Computed values

- 4H-SiC in P63mc, B on Si's site, 4H polytype, charge -1, on the Si site with 4 C at 1.89 to 1.90 Å, atom: C with 1 B at 1.78 Å and 3 Si at 1.88 Å, 1.8 Å from the defect: HSE06 ΔSCF on r²SCAN geometries (remark: such values missed their lab check) C 1s core-level shift relative to the same site in the perfect crystal -0.65 eV, C 1s XPS chemical shift vs. the mean of all carbon sites in the defect-free crystal -0.68 eV
- β-Si3N4(0001) with 6.0 NH2 and 6.0 NH per nm², C atom (bonded to 2 H, C and Zn; one of 2 alike) of intact adsorbed ZnEt2, coverage 0.67 per nm²: HSE06 ΔSCF on r²SCAN+rVV10 geometries (remark: not checked against measurements) core-level C 1s binding-energy shift (relative to C bonded to 2 H, C and Zn in gaseous ZnEt2) -2.23 eV